DFT results

Crystal & System & Method & Cell spin magnetic moment [Bohr magnetons] & Largest on-site spin moment [Bohr magnetons] \\
\hline
eulytite (Bi₄Si₃O₁₂) & substitutional Mg on the Bi site, 1 in 8 & DFT (r2SCAN) & 0.998 & 0.051 \\